Relaxed structures from a DFT study of interstitial C near the interface of SiO2 on 4H-SiC(11-20)

They can include metastable forms and reference structures, such as a clean host or a free molecule. Learned potentials proposed many of the starting structures, and made any amorphous part.

A periodic cell (C81H4O57Si106, charge -1, net moment 1 μB), relaxed in r2SCAN:
248
Lattice="10.6618 0 0 0 10.0772 0 0.455 0.5969 26.1351" pbc="T T T"
C 7.966 2.077 0.184
Si 2.865 0.125 0.642
C 2.864 2.043 0.57
Si 1.06 2.626 0.748
Si 6.286 2.693 0.699
Si 4.575 5.154 0.725
C 4.566 7.055 0.685
C 10.045 7.162 0.713
C 0.954 4.509 0.758
C 6.317 4.533 0.784
Si 9.903 5.253 0.802
Si 6.369 7.547 0.766
C 1.135 9.47 0.763
Si 1.171 7.628 0.888
C 6.853 9.334 1.202
C 8.198 9.205 1.924
Si 8.989 2.261 2.054
Si 0.215 0.197 2.228
C 9.058 0.248 2.196
Si 3.729 2.619 2.193
C 3.69 4.51 2.246
C 9.017 4.46 2.249
Si 8.919 7.551 2.196
C 3.742 9.58 2.224
Si 5.546 0.092 2.332
C 5.51 1.988 2.27
C 0.236 2.058 2.253
Si 7.243 5.039 2.322
Si 1.913 5.124 2.288
C 7.188 6.86 2.294
Si 3.724 7.677 2.276
C 1.984 6.995 2.374
Si 2.832 0.126 3.775
Si 8.126 0.207 3.849
C 2.822 2.019 3.761
C 8.089 2.085 3.824
Si 6.341 2.635 3.833
Si 1.036 2.662 3.793
C 1.022 4.535 3.828
Si 9.884 5.118 3.77
Si 4.572 5.155 3.798
C 4.596 7.055 3.811
C 9.889 7.063 3.764
Si 1.017 7.676 3.815
Si 6.378 7.658 3.812
C 1.056 9.565 3.78
C 6.32 4.496 3.852
C 6.358 9.566 3.9
Si 0.145 0.133 5.313
C 0.133 2.027 5.33
Si 3.685 2.644 5.319
Si 9.013 2.67 5.315
C 3.678 4.536 5.34
Si 1.903 5.172 5.348
Si 7.24 5.154 5.349
Si 3.684 7.685 5.332
Si 9.018 7.683 5.314
C 3.683 9.57 5.342
C 9.032 9.57 5.333
C 5.447 2.01 5.369
C 9.022 4.549 5.35
C 7.25 7.048 5.355
C 1.904 7.064 5.361
Si 5.455 10.198 5.381
C 2.787 2.027 6.863
C 8.13 2.028 6.874
Si 6.35 2.647 6.882
Si 1.012 2.651 6.872
C 1.019 4.54 6.889
C 6.351 4.536 6.893
Si 4.576 5.168 6.869
Si 9.909 5.179 6.87
C 4.579 7.063 6.869
C 9.911 7.072 6.871
Si 1.021 7.696 6.88
Si 6.358 7.688 6.875
C 1.017 9.584 6.876
C 6.356 9.575 6.908
Si 2.79 10.21 6.865
Si 8.133 10.21 6.869
C 5.455 2.03 8.43
C 10.785 2.034 8.428
Si 3.677 2.652 8.396
Si 9.011 2.657 8.407
C 3.687 4.541 8.413
C 9.02 4.547 8.413
Si 1.912 5.175 8.416
Si 7.245 5.174 8.415
C 1.915 7.072 8.419
C 7.249 7.068 8.414
Si 3.691 7.693 8.395
Si 9.023 7.696 8.402
C 3.682 9.581 8.411
C 9.015 9.584 8.414
Si 5.46 10.212 8.422
Si 10.789 10.218 8.409
C 2.784 2.03 9.932
Si 4.582 5.175 9.942
Si 9.914 5.181 9.938
C 4.589 7.069 9.925
C 9.921 7.076 9.943
Si 1.03 7.702 9.947
Si 6.365 7.699 9.939
Si 2.788 10.214 9.94
Si 8.121 10.219 9.943
C 8.117 2.037 9.954
Si 1.01 2.662 9.967
Si 6.341 2.659 9.963
C 1.027 4.549 9.964
C 6.357 4.547 9.96
C 1.011 9.594 9.958
C 6.345 9.588 9.963
Si 3.702 7.689 11.448
C 5.439 2.043 11.513
C 10.769 2.057 11.538
Si 3.663 2.656 11.457
Si 8.999 2.667 11.482
C 3.693 4.538 11.482
C 9.032 4.556 11.478
Si 1.927 5.185 11.494
Si 7.255 5.183 11.484
C 1.927 7.08 11.481
C 7.279 7.08 11.47
Si 9.049 7.711 11.477
C 3.675 9.579 11.483
C 9.006 9.598 11.483
Si 5.44 10.228 11.486
Si 10.78 10.234 11.496
C 2.73 2.015 12.942
C 4.649 7.016 12.922
C 8.079 2.028 13.018
C 6.376 4.552 13.043
Si 4.595 5.14 13.018
Si 9.948 5.212 12.987
C 9.953 7.094 13.026
Si 1.071 7.724 13.027
Si 6.383 7.72 12.975
C 0.996 9.6 13.037
C 6.304 9.612 13.019
Si 2.762 10.213 13.011
Si 8.082 10.208 13.012
Si 1.013 2.704 13.087
Si 6.326 2.67 13.063
C 1.077 4.601 13.071
Si 3.858 7.664 14.415
Si 3.561 2.58 14.462
Si 8.966 2.716 14.458
C 9.035 4.596 14.498
Si 7.285 5.286 14.516
C 7.261 7.147 14.525
C 2.075 7.189 14.547
Si 9.02 7.686 14.548
C 3.72 9.506 14.499
C 8.986 9.541 14.495
Si 10.695 10.199 14.539
C 5.348 2.029 14.595
C 10.71 2.018 14.617
C 3.719 4.484 14.6
Si 1.988 5.31 14.616
Si 5.444 10.211 14.602
H 8.494 9.915 15.401
H 2.859 2.077 15.659
O 0.958 5.037 15.847
O 4.758 7.252 15.755
O 3.056 9.466 15.824
O 5.452 2.69 15.91
O 6.434 4.995 15.881
Si 10.013 5.3 15.933
O 9.702 6.911 15.875
O 0.558 9.444 15.892
O 6.194 9.461 15.861
O 8.422 2.335 15.975
O 0.311 2.412 16.032
Si 4.977 4.288 15.997
Si 6.292 7.814 15.99
Si 1.786 8.387 15.97
Si 9.646 2.8 16.963
O 9.586 4.421 17.239
O 1.69 7.569 17.347
O 4.327 4.671 17.411
O 6.935 7.509 17.45
O 9.593 2.068 18.364
Si 1.778 7.841 18.934
Si 7.181 8.199 18.91
O 8.643 8.921 18.931
Si 4.564 4.324 18.963
O 5.883 9.153 19.145
O 4.039 2.833 19.213
O 3.362 8.082 19.18
O 6.147 4.394 19.279
O 0.69 9.01 19.253
O 3.686 10.471 19.65
Si 9.274 2.138 19.944
O 3.74 5.329 19.896
O 1.429 6.558 19.86
Si 4.432 9.082 19.859
Si 9.896 9.246 19.938
O 7.2 7.175 20.142
Si 3.278 1.82 20.188
O 1.691 2.091 20.171
O 7.726 2.505 20.216
O 9.693 0.68 20.462
Si 6.873 3.818 20.614
O 10.145 3.244 20.724
Si 2.474 5.745 20.807
Si 0.975 3.027 21.29
O 7.782 4.966 21.274
O 9.893 8.35 21.276
O 1.712 4.46 21.397
O 4.606 8.683 21.413
Si 7.21 6.443 21.584
O 3.662 1.95 21.747
O 5.698 3.528 21.672
O 3.053 6.635 22.031
O 5.697 6.415 22.159
O 6.026 1.111 22.446
Si 4.439 7.403 22.396
Si 5.002 2.359 22.524
O 8.139 7.149 22.691
Si 9.123 8.43 22.695
O 8.213 9.769 22.726
O 1.006 2.316 22.751
Si 7.366 0.924 23.32
O 8.239 2.299 23.398
O 4.446 7.91 23.919
O 10.2 8.313 23.897
O 4.621 2.848 24
O 10.14 3.911 23.996
Si 0.902 3.16 24.14
O 2.317 3.968 24.294
O 7.589 4.705 24.286
Si 8.657 3.441 24.518
O 6.832 0.708 24.822
Si 3.715 3.613 25.111
Si 4.005 8.335 25.408
Si 10.313 8.96 25.39
O 9.177 10.086 25.378
O 4.331 5.074 25.52
Si 7.756 5.793 25.509
O 7.463 7.417 25.517
O 0.988 9.929 25.549
O 4 9.979 25.512
O 0.78 2.47 25.601
O 9.356 5.598 25.687
O 2.507 7.74 25.702
H 5.812 2.858 25.793
Si 7.968 0.876 25.993
H 1.924 5.537 26.031

A periodic cell (C81H4O57Si106, charge -1, net moment 1 μB), relaxed in r2SCAN:
248
Lattice="10.6618 0 0 0 10.0772 0 0.455 0.5969 26.1351" pbc="T T T"
Si 7.758 0.453 0.063
C 8.165 2.235 0.342
C 6.149 8.951 0.265
C 2.836 2.005 0.605
Si 6.193 7.264 0.571
Si 2.807 0.089 0.682
Si 1.018 2.574 0.746
C 4.4 6.89 0.695
C 10.025 7.169 0.739
Si 6.327 2.662 0.796
C 0.911 4.475 0.763
C 6.294 4.518 0.846
Si 4.502 5.055 0.76
Si 9.888 5.309 0.789
C 1.072 9.471 0.787
Si 1.136 7.626 0.906
C 6.33 9.98 1.009
Si 9.013 2.667 2.073
Si 10.693 0.106 2.227
C 0.107 2.001 2.24
Si 3.66 2.628 2.236
C 7.206 7.033 2.181
Si 8.979 7.783 2.203
C 3.622 4.486 2.284
C 9.012 4.563 2.275
Si 1.863 5.117 2.296
Si 7.237 5.16 2.323
Si 3.678 7.646 2.281
C 3.656 9.562 2.271
C 8.965 9.611 2.256
C 5.423 2.088 2.366
C 1.936 6.987 2.394
Si 5.371 0.23 2.458
Si 8.113 0.146 3.736
C 8.108 2.054 3.706
Si 2.742 0.109 3.795
C 2.755 2.002 3.776
Si 0.973 2.629 3.79
Si 6.339 2.679 3.84
C 0.979 4.514 3.83
C 6.328 4.554 3.848
Si 4.547 5.155 3.803
Si 9.873 5.175 3.811
C 4.573 7.05 3.803
C 9.859 7.067 3.782
Si 0.975 7.68 3.833
Si 6.339 7.694 3.756
C 0.984 9.565 3.79
C 6.327 9.578 3.869
Si 10.753 0.125 5.323
C 0.096 2.02 5.337
Si 3.655 2.641 5.316
Si 8.986 2.654 5.284
C 3.655 4.533 5.341
C 8.988 4.542 5.348
Si 1.878 5.164 5.344
C 7.22 7.077 5.322
Si 3.662 7.687 5.329
Si 8.99 7.708 5.315
C 3.657 9.576 5.342
C 8.977 9.595 5.335
Si 5.44 0.128 5.375
C 5.437 2.027 5.366
Si 7.219 5.188 5.356
C 1.883 7.06 5.362
C 2.763 2.028 6.863
C 8.098 2.036 6.852
Si 0.985 2.652 6.87
Si 6.323 2.659 6.885
C 0.993 4.541 6.888
C 6.326 4.549 6.892
Si 4.55 5.173 6.87
Si 9.88 5.178 6.868
C 4.554 7.067 6.866
C 9.881 7.074 6.868
Si 0.995 7.695 6.879
Si 6.331 7.698 6.858
C 0.988 9.583 6.877
C 6.324 9.583 6.904
Si 2.763 10.21 6.867
Si 8.101 10.217 6.862
C 5.43 2.037 8.428
C 10.759 2.037 8.424
Si 3.651 2.657 8.396
Si 8.985 2.662 8.393
C 3.662 4.545 8.413
C 8.995 4.551 8.41
Si 1.886 5.178 8.414
Si 7.22 5.182 8.413
C 1.891 7.074 8.418
C 7.224 7.075 8.401
Si 3.667 7.697 8.393
Si 8.998 7.703 8.398
C 3.656 9.585 8.411
C 8.986 9.591 8.412
Si 5.433 10.218 8.419
Si 10.761 10.219 8.409
C 2.759 2.034 9.93
C 8.093 2.042 9.943
Si 4.558 5.18 9.942
Si 9.89 5.185 9.934
C 4.566 7.073 9.922
C 9.896 7.08 9.939
Si 1.006 7.706 9.945
Si 6.341 7.704 9.931
Si 2.763 10.218 9.94
Si 8.097 10.223 9.94
Si 0.985 2.665 9.964
Si 6.317 2.665 9.96
C 1.003 4.553 9.962
C 6.334 4.553 9.958
C 0.986 9.598 9.957
C 6.32 9.593 9.957
Si 3.68 7.693 11.446
C 5.417 2.048 11.508
C 10.746 2.061 11.534
Si 3.64 2.66 11.455
Si 8.977 2.672 11.474
C 3.671 4.542 11.482
C 9.01 4.56 11.474
Si 1.904 5.19 11.492
Si 7.233 5.189 11.481
C 1.905 7.084 11.478
C 7.257 7.085 11.463
Si 9.027 7.716 11.473
C 3.653 9.584 11.48
C 8.983 9.602 11.48
Si 5.418 10.232 11.481
Si 10.757 10.238 11.495
C 2.709 2.02 12.941
C 4.629 7.02 12.919
C 8.056 2.032 13.008
C 6.355 4.557 13.04
Si 4.574 5.144 13.02
Si 9.927 5.217 12.983
C 9.932 7.099 13.021
Si 1.052 7.728 13.025
Si 6.363 7.724 12.969
C 0.975 9.604 13.034
C 6.283 9.615 13.012
Si 2.741 10.217 13.008
Si 8.061 10.212 13.008
Si 0.991 2.709 13.082
Si 6.304 2.675 13.057
C 1.057 4.606 13.07
Si 8.945 2.721 14.448
Si 3.841 7.669 14.415
Si 3.541 2.584 14.461
C 9.015 4.601 14.492
Si 7.265 5.291 14.513
C 2.057 7.194 14.544
C 7.242 7.152 14.518
Si 9.001 7.691 14.543
C 3.701 9.511 14.493
C 8.965 9.545 14.491
Si 10.674 10.202 14.536
C 5.329 2.032 14.586
C 10.688 2.022 14.609
C 3.701 4.488 14.607
Si 1.969 5.315 14.617
Si 5.425 10.216 14.594
H 8.474 9.92 15.397
H 2.843 2.078 15.659
O 0.937 5.043 15.846
O 4.745 7.262 15.756
O 3.037 9.476 15.816
O 5.444 2.688 15.901
O 6.418 4.999 15.879
Si 9.992 5.303 15.93
O 9.682 6.914 15.871
O 0.538 9.446 15.889
O 6.177 9.471 15.853
O 8.398 2.338 15.963
O 0.288 2.419 16.022
Si 4.967 4.282 16.002
Si 6.281 7.825 15.986
Si 1.771 8.395 15.966
Si 9.621 2.801 16.952
O 9.561 4.421 17.232
O 1.7 7.576 17.342
O 4.339 4.637 17.432
O 6.948 7.532 17.439
O 9.565 2.058 18.345
Si 1.799 7.843 18.928
Si 7.2 8.213 18.903
O 8.668 8.925 18.945
Si 4.603 4.313 18.986
O 5.901 9.166 19.14
O 3.391 8.053 19.18
O 0.72 9.023 19.244
O 4.155 2.804 19.27
O 6.18 4.436 19.311
O 3.673 10.447 19.612
O 1.437 6.556 19.845
Si 4.447 9.077 19.849
Si 9.295 2.155 19.933
O 3.74 5.305 19.895
Si 9.931 9.259 19.941
O 7.204 7.178 20.125
Si 3.371 1.793 20.229
O 1.796 2.119 20.214
O 7.761 2.543 20.244
O 9.724 0.699 20.452
Si 6.899 3.85 20.649
O 10.209 3.266 20.651
Si 2.486 5.756 20.799
Si 1.012 3.051 21.279
O 7.808 5.001 21.306
O 9.961 8.37 21.284
O 1.727 4.489 21.427
O 4.627 8.71 21.414
Si 7.227 6.482 21.583
O 5.723 3.559 21.714
O 3.827 1.817 21.775
O 3.068 6.664 22.003
O 5.718 6.452 22.171
Si 4.446 7.426 22.393
O 6.295 1.205 22.487
Si 5.135 2.321 22.565
O 1.013 2.339 22.738
O 8.164 7.205 22.664
Si 9.192 8.444 22.705
O 8.38 9.829 22.79
Si 7.679 1.094 23.323
O 8.699 2.377 23.279
O 4.39 7.902 23.924
O 10.231 8.284 23.932
O 4.693 2.727 24.054
Si 0.984 3.19 24.118
O 10.314 4.102 24.06
O 2.421 3.92 24.274
O 7.624 4.546 24.29
Si 8.863 3.471 24.52
O 7.237 1.214 24.832
Si 3.765 3.508 25.13
O 7.247 7.178 25.317
Si 3.917 8.272 25.415
Si 10.319 8.931 25.419
O 4.378 4.962 25.526
Si 7.696 5.641 25.494
O 9.125 9.97 25.538
O 0.802 2.447 25.551
O 0.964 9.933 25.554
O 3.912 9.914 25.556
O 9.297 5.631 25.72
O 2.405 7.71 25.691
H 5.921 2.834 25.841
H 1.904 5.472 26.034

A periodic cell (C81H4O57Si106), relaxed in r2SCAN:
248
Lattice="10.6618 0 0 0 10.0772 0 0.455 0.5969 26.1351" pbc="T T T"
C 8.008 2.098 0.289
C 2.846 2.026 0.579
Si 2.859 0.112 0.652
Si 1.029 2.562 0.738
Si 6.29 2.72 0.729
Si 4.567 5.154 0.73
C 4.564 7.045 0.683
C 10.096 7.149 0.675
Si 6.357 7.55 0.747
C 0.946 4.46 0.77
C 6.325 4.567 0.806
Si 9.934 5.275 0.771
C 1.123 9.453 0.766
Si 1.204 7.607 0.868
C 6.765 9.356 1.146
C 8.14 9.103 1.56
Si 8.993 2.604 2.073
Si 9.018 7.604 2.133
Si 0.153 0.074 2.248
C 0.11 1.965 2.229
Si 3.709 2.618 2.195
C 3.688 4.504 2.249
C 9.024 4.514 2.249
C 3.738 9.572 2.229
Si 5.532 0.118 2.332
C 5.491 2.006 2.273
Si 1.912 5.106 2.29
Si 7.237 5.107 2.339
C 7.228 6.934 2.306
Si 3.73 7.668 2.277
C 1.989 6.98 2.372
C 9.02 9.702 2.447
C 2.793 2.008 3.746
C 8.111 2.084 3.745
Si 2.823 0.115 3.778
Si 1 2.618 3.783
Si 6.335 2.647 3.822
C 1.012 4.5 3.816
Si 9.9 5.139 3.8
Si 4.571 5.155 3.802
C 9.9 7.046 3.762
C 4.605 7.055 3.809
Si 1.025 7.658 3.823
Si 6.384 7.665 3.824
C 1.048 9.552 3.792
Si 8.102 0.226 3.91
C 6.33 4.51 3.85
C 6.366 9.572 3.886
Si 0.141 0.122 5.337
C 0.125 2.014 5.33
Si 3.674 2.639 5.313
Si 9.015 2.666 5.309
C 3.678 4.528 5.334
C 9.018 4.542 5.347
Si 1.902 5.153 5.347
Si 3.688 7.678 5.336
Si 9.021 7.684 5.318
C 3.683 9.567 5.337
C 5.45 2.011 5.353
Si 7.238 5.16 5.362
C 1.909 7.049 5.359
C 7.253 7.052 5.359
C 9.025 9.581 5.369
Si 5.455 10.196 5.381
C 2.787 2.022 6.856
C 8.122 2.027 6.856
Si 1.011 2.646 6.876
Si 6.342 2.647 6.884
C 1.017 4.533 6.886
C 6.348 4.535 6.892
Si 4.572 5.165 6.874
Si 9.907 5.175 6.877
C 4.579 7.06 6.868
C 9.91 7.069 6.868
Si 1.023 7.686 6.885
Si 6.357 7.687 6.884
C 1.02 9.575 6.881
C 6.352 9.574 6.907
Si 2.792 10.204 6.871
Si 8.128 10.208 6.898
C 5.453 2.028 8.425
C 10.783 2.03 8.424
Si 3.675 2.65 8.399
Si 9.008 2.657 8.405
C 3.684 4.538 8.411
C 9.018 4.545 8.41
Si 1.91 5.171 8.421
Si 7.242 5.173 8.421
C 1.914 7.067 8.418
C 7.248 7.066 8.415
Si 3.69 7.689 8.401
Si 9.022 7.693 8.409
C 3.68 9.578 8.411
C 9.014 9.582 8.426
Si 5.456 10.21 8.429
Si 10.788 10.213 8.42
C 2.781 2.027 9.929
C 8.114 2.035 9.946
Si 4.579 5.173 9.947
Si 9.912 5.178 9.942
C 4.587 7.067 9.925
C 9.919 7.073 9.943
Si 6.362 7.697 9.945
Si 2.786 10.212 9.946
Si 1.008 2.659 9.971
Si 6.338 2.658 9.966
C 1.024 4.546 9.962
C 6.355 4.545 9.96
Si 1.028 7.699 9.953
C 1.009 9.591 9.961
C 6.342 9.586 9.962
Si 8.119 10.217 9.955
C 5.437 2.042 11.51
C 10.767 2.054 11.536
Si 3.661 2.654 11.46
Si 8.997 2.666 11.482
C 3.691 4.536 11.481
C 9.03 4.554 11.476
Si 1.924 5.183 11.498
Si 7.253 5.182 11.488
C 1.925 7.077 11.481
C 7.277 7.078 11.47
Si 3.7 7.687 11.453
Si 9.047 7.71 11.483
C 3.673 9.577 11.484
C 9.003 9.596 11.488
Si 5.437 10.227 11.49
Si 10.777 10.232 11.503
C 2.728 2.013 12.941
C 4.647 7.015 12.922
C 8.076 2.027 13.013
C 6.373 4.551 13.043
Si 4.592 5.139 13.022
Si 9.946 5.211 12.99
C 9.95 7.093 13.026
Si 1.069 7.723 13.032
Si 6.38 7.719 12.979
C 0.993 9.599 13.039
C 6.301 9.611 13.02
Si 2.759 10.212 13.015
Si 8.079 10.207 13.018
Si 1.011 2.704 13.09
Si 6.323 2.67 13.065
C 1.075 4.6 13.071
Si 3.855 7.663 14.418
Si 3.558 2.579 14.465
Si 8.963 2.716 14.455
C 9.033 4.596 14.497
Si 7.283 5.285 14.518
C 7.259 7.145 14.525
C 2.072 7.188 14.548
C 3.718 9.505 14.501
C 8.983 9.54 14.498
Si 10.691 10.198 14.543
C 5.345 2.028 14.595
C 10.706 2.017 14.617
C 3.716 4.483 14.601
Si 1.986 5.309 14.62
Si 9.018 7.686 14.551
Si 5.441 10.211 14.605
H 8.492 9.914 15.405
H 2.853 2.073 15.658
O 0.955 5.034 15.848
O 4.757 7.25 15.755
O 3.054 9.465 15.825
O 5.448 2.689 15.91
O 6.433 4.993 15.881
Si 10.011 5.299 15.935
O 9.7 6.909 15.876
O 0.556 9.444 15.894
O 6.192 9.461 15.861
O 8.413 2.334 15.968
O 0.302 2.412 16.031
Si 4.976 4.287 15.999
Si 6.29 7.814 15.99
Si 1.783 8.388 15.972
Si 9.635 2.799 16.959
O 9.578 4.418 17.238
O 4.329 4.673 17.414
O 6.937 7.512 17.45
O 1.689 7.571 17.351
O 9.569 2.065 18.359
Si 1.779 7.854 18.934
Si 7.185 8.215 18.9
O 8.645 8.943 18.92
Si 4.57 4.336 18.966
O 5.885 9.165 19.139
O 4.078 2.835 19.225
O 3.365 8.086 19.182
O 6.151 4.426 19.292
O 0.695 9.028 19.251
O 3.679 10.476 19.656
Si 9.266 2.148 19.939
O 3.73 5.329 19.898
O 1.425 6.577 19.87
Si 4.434 9.091 19.852
Si 9.898 9.265 19.925
O 7.215 7.195 20.14
Si 3.292 1.832 20.187
O 1.708 2.123 20.158
O 7.722 2.518 20.237
O 9.692 0.695 20.466
Si 6.875 3.839 20.621
O 10.145 3.26 20.704
Si 2.471 5.761 20.809
Si 0.975 3.05 21.267
O 7.793 4.981 21.284
O 9.886 8.363 21.263
O 1.703 4.483 21.413
O 4.617 8.698 21.41
Si 7.216 6.459 21.574
O 5.704 3.562 21.693
O 3.672 1.959 21.752
O 3.06 6.648 22.035
O 5.704 6.423 22.151
O 6.058 1.149 22.437
Si 4.449 7.413 22.381
Si 5.01 2.378 22.522
O 0.995 2.329 22.73
O 8.135 7.162 22.697
Si 9.12 8.44 22.678
O 8.217 9.785 22.737
Si 7.394 0.96 23.307
O 8.304 2.312 23.434
O 4.476 7.918 23.913
O 10.192 8.322 23.888
O 4.632 2.828 24.019
O 10.172 3.956 24.018
Si 0.917 3.161 24.116
O 2.327 3.964 24.297
O 7.59 4.688 24.322
Si 8.702 3.468 24.535
O 6.844 0.793 24.817
Si 3.715 3.598 25.111
O 9.203 10.152 25.331
Si 4.02 8.33 25.393
Si 10.313 8.977 25.367
O 4.342 5.051 25.532
Si 7.754 5.807 25.513
O 7.476 7.431 25.514
O 0.998 9.923 25.546
O 3.994 9.973 25.523
O 0.774 2.443 25.567
O 9.351 5.599 25.698
O 2.528 7.721 25.684
H 5.874 2.888 25.774
Si 7.986 0.924 25.969
H 1.933 5.456 26.037

A periodic cell (C81H4O57Si106), relaxed in r2SCAN:
248
Lattice="10.6618 0 0 0 10.0772 0 0.455 0.5969 26.1351" pbc="T T T"
C 8.187 2.217 0.523
Si 6.172 7.366 0.515
C 2.825 2.036 0.605
Si 2.812 0.117 0.656
Si 8.122 0.364 0.697
Si 4.518 5.079 0.745
C 4.407 6.938 0.682
C 10.001 7.222 0.715
Si 1.016 2.618 0.767
Si 6.335 2.629 0.799
C 0.911 4.517 0.767
C 6.302 4.514 0.841
Si 9.89 5.347 0.773
C 1.072 9.505 0.768
C 6.356 10.029 0.757
Si 1.124 7.658 0.891
C 7.182 7.117 2.134
Si 0.096 0.173 2.232
Si 3.676 2.643 2.223
Si 9.033 2.771 2.152
Si 8.973 7.792 2.189
C 3.675 9.584 2.23
C 8.964 9.689 2.22
Si 5.441 0.174 2.308
C 0.115 2.059 2.27
C 5.437 2.054 2.332
C 3.637 4.511 2.271
C 9.009 4.65 2.28
Si 1.874 5.149 2.293
Si 7.216 5.213 2.302
Si 3.674 7.675 2.268
C 1.93 7.021 2.376
C 8.119 2.106 3.728
Si 6.338 7.735 3.747
Si 2.776 0.149 3.772
Si 8.106 0.208 3.779
C 2.77 2.04 3.768
Si 0.995 2.678 3.81
Si 6.335 2.704 3.819
C 0.985 4.562 3.828
C 6.329 4.589 3.829
Si 4.549 5.188 3.796
Si 9.88 5.234 3.815
C 4.574 7.086 3.786
C 9.857 7.136 3.766
Si 0.987 7.72 3.824
C 0.997 9.607 3.774
C 6.341 9.616 3.817
Si 0.112 0.172 5.324
Si 5.446 0.169 5.339
C 0.108 2.062 5.34
C 5.446 2.065 5.347
Si 3.665 2.679 5.314
Si 8.999 2.703 5.304
C 3.662 4.57 5.332
C 8.997 4.591 5.341
Si 1.887 5.204 5.346
Si 7.221 5.221 5.348
C 1.887 7.101 5.349
C 7.224 7.112 5.301
Si 3.669 7.722 5.32
Si 8.992 7.746 5.315
C 3.667 9.61 5.319
C 8.994 9.636 5.316
Si 6.336 7.733 6.848
Si 2.777 0.169 6.858
Si 8.109 0.181 6.858
C 2.775 2.064 6.854
C 8.108 2.075 6.851
Si 0.998 2.691 6.878
Si 6.331 2.695 6.878
C 1.001 4.579 6.883
C 6.334 4.584 6.88
Si 4.558 5.208 6.867
Si 9.889 5.218 6.871
C 4.56 7.102 6.851
C 9.888 7.114 6.855
Si 1.004 7.732 6.876
C 1 9.62 6.865
C 6.333 9.62 6.872
C 5.441 2.07 8.416
C 10.77 2.072 8.422
Si 3.663 2.69 8.394
Si 8.996 2.698 8.398
C 3.671 4.579 8.405
C 9.003 4.586 8.404
Si 1.896 5.212 8.415
Si 7.228 5.216 8.408
C 1.899 7.109 8.406
C 7.231 7.11 8.386
Si 3.675 7.73 8.387
Si 9.005 7.737 8.394
C 3.667 9.618 8.396
C 8.997 9.626 8.396
Si 5.443 10.252 8.405
Si 10.773 10.255 8.406
C 2.77 2.065 9.923
C 8.104 2.073 9.938
C 6.344 4.584 9.948
Si 4.568 5.21 9.939
Si 9.9 5.217 9.933
C 4.575 7.104 9.91
C 9.905 7.112 9.928
Si 1.015 7.737 9.94
Si 6.349 7.735 9.923
C 0.996 9.629 9.948
C 6.331 9.624 9.94
Si 2.774 10.249 9.934
Si 8.107 10.255 9.934
Si 0.997 2.697 9.967
Si 6.328 2.695 9.956
C 1.012 4.584 9.956
Si 3.69 7.721 11.439
C 5.428 2.075 11.5
C 10.758 2.089 11.532
Si 3.652 2.688 11.453
Si 8.988 2.7 11.475
C 3.681 4.57 11.476
C 9.02 4.588 11.468
Si 1.915 5.218 11.49
Si 7.243 5.216 11.476
C 1.915 7.112 11.467
C 7.267 7.113 11.45
Si 9.037 7.744 11.468
C 3.663 9.611 11.47
C 8.994 9.631 11.47
Si 5.429 10.26 11.474
Si 10.768 10.267 11.493
C 2.721 2.045 12.935
C 4.64 7.045 12.907
C 8.07 2.057 13.005
C 6.366 4.581 13.032
Si 4.585 5.169 13.018
Si 9.938 5.242 12.981
C 9.942 7.124 13.013
Si 6.373 7.75 12.961
Si 1.061 7.754 13.018
C 0.985 9.63 13.03
C 6.295 9.64 13.003
Si 2.752 10.243 13.003
Si 8.073 10.238 13.003
Si 1.003 2.734 13.086
Si 6.317 2.699 13.053
C 1.068 4.63 13.064
Si 3.85 7.69 14.403
Si 3.554 2.606 14.459
Si 8.957 2.743 14.45
C 9.027 4.623 14.488
Si 7.277 5.313 14.506
C 2.068 7.214 14.528
C 7.252 7.172 14.508
Si 9.011 7.714 14.539
C 3.713 9.533 14.485
C 8.976 9.568 14.486
Si 10.687 10.222 14.541
C 10.7 2.043 14.617
C 5.342 2.052 14.582
C 3.714 4.51 14.607
Si 1.98 5.337 14.612
Si 5.437 10.235 14.591
H 8.48 9.942 15.39
H 2.854 2.097 15.655
O 4.75 7.275 15.743
O 0.948 5.061 15.84
O 3.046 9.495 15.807
O 6.186 9.482 15.849
O 5.458 2.706 15.896
O 6.431 5.02 15.872
Si 10.003 5.325 15.926
O 9.693 6.936 15.865
O 0.549 9.453 15.89
O 0.292 2.436 16.034
O 8.404 2.363 15.963
Si 4.983 4.3 16.002
Si 6.285 7.835 15.976
Si 1.786 8.406 15.955
Si 9.622 2.826 16.959
O 9.571 4.446 17.232
O 1.742 7.554 17.314
O 4.375 4.635 17.448
O 6.94 7.515 17.429
O 9.546 2.091 18.358
Si 1.846 7.773 18.904
Si 7.212 8.155 18.904
O 8.694 8.836 18.947
Si 4.618 4.242 18.987
O 4.112 2.743 19.229
O 3.435 7.987 19.169
O 0.763 8.942 19.238
O 5.935 9.131 19.173
O 6.194 4.298 19.339
O 3.678 10.385 19.641
O 1.485 6.473 19.807
Si 9.305 2.083 19.949
O 3.791 5.225 19.941
Si 4.469 9.021 19.854
Si 9.971 9.18 19.915
O 7.197 7.095 20.113
Si 3.338 1.743 20.204
O 1.759 2.052 20.195
O 7.77 2.417 20.329
O 9.783 0.624 20.403
O 10.185 3.181 20.735
Si 6.91 3.738 20.684
Si 2.505 5.681 20.796
Si 1.016 2.978 21.293
O 7.797 4.916 21.328
O 9.996 8.297 21.27
O 1.728 4.42 21.425
O 4.636 8.645 21.419
Si 7.221 6.403 21.572
O 3.752 1.83 21.762
O 5.764 3.431 21.773
O 3.065 6.597 22.009
O 5.722 6.389 22.192
Si 4.444 7.363 22.39
Si 5.042 2.269 22.605
O 8.174 7.133 22.648
Si 9.169 8.397 22.646
O 8.333 9.783 22.627
O 6.067 1.032 22.683
O 1.04 2.262 22.76
Si 7.393 0.661 23.502
O 4.372 7.862 23.92
O 10.147 8.36 23.935
O 8.165 1.988 23.958
O 10.096 3.768 24.026
O 4.584 2.751 24.068
Si 0.9 3.091 24.143
O 2.287 3.939 24.316
O 7.599 4.46 24.397
O 6.809 9.755 24.675
Si 8.718 3.29 24.758
Si 3.675 3.563 25.128
O 7.292 7.188 25.337
Si 3.897 8.279 25.39
Si 10.289 9.008 25.404
O 4.335 4.998 25.522
Si 7.723 5.641 25.505
O 3.905 9.927 25.528
O 0.967 9.966 25.533
O 0.772 2.432 25.625
O 9.137 10.13 25.59
H 6.048 2.823 25.742
O 9.341 5.609 25.683
O 2.386 7.731 25.681
H 1.902 5.506 26.035
C 6.612 9.654 25.969
